At the PBE level, CsSrAl7Ge (P4mm) shows a mass per unit volume of 3.395 g/cm³, a mean nearest-neighbor separation of 2.839 Å, a lattice parameter a of 4.548 Å, a c lattice constant of 11.40 Å and a ⟨d⟩ from the Cs site to its 16 NNs of 3.623 Å. At the PBE level, cubic Ag1 Nb1 Ru2 (Fm-3m) shows a mass per unit volume of 10.68 g/cm³, a mean nearest-neighbor separation of 2.730 Å, a lattice parameter a of 6.304 Å and a ⟨d⟩ from the Nb site to its 8 NNs of 2.730 Å. At the PBE level, CaPbTi2O5Te (Amm2) shows a mass per unit volume of 5.190 g/cm³, a mean nearest-neighbor separation of 2.057 Å, a lattice parameter a of 3.615 Å, a lattice constant b of 9.462 Å, a c lattice constant of 10.30 Å and a ⟨d⟩ from the Te site to its 2 NNs of 2.891 Å. According to PBE, trigonal Mn1 Ni1 P2 (P-3m1) has a mass per unit volume of 5.742 g/cm³, a mean nearest-neighbor separation of 2.322 Å, a lattice parameter a of 3.338 Å, a c lattice constant of 5.262 Å and a ⟨d⟩ from the P site to its 6 NNs of 2.334 Å. According to PBE+D3(BJ), trigonal Re1 S3 Se1 V1 (P3m1) has a mass per unit volume of 6.858 g/cm³, a mean nearest-neighbor separation of 2.384 Å, a lattice parameter a of 3.147 Å, a c lattice constant of 11.64 Å and a ⟨d⟩ from the Re site to its 6 NNs of 2.462 Å. According to PBEsol, cubic Mn2 Sn1 V1 (Fm-3m) has a mass per unit volume of 8.858 g/cm³, a mean nearest-neighbor separation of 2.572 Å, a lattice parameter a of 5.940 Å and a ⟨d⟩ from the Sn site to its 8 NNs of 2.572 Å. Experimentally, NbZn3 (Pm-3m) has a = 3.932 Å (Cu3Au type). At the PBE level, L12 NbZn3 shows a mass per unit volume of 7.895 g/cm³, a mean nearest-neighbor separation of 2.780 Å, a lattice parameter a of 3.932 Å and a ⟨d⟩ from the Nb site to its 12 NNs of 2.780 Å. At the PBE level, tetragonal Ba3 Bi3 Sr2 (P-4m2) shows a mass per unit volume of 5.771 g/cm³, a mean nearest-neighbor separation of 3.596 Å, a lattice parameter a of 5.034 Å, a c lattice constant of 13.79 Å and a mean first-shell distance at the Sr site of 3.548 Å.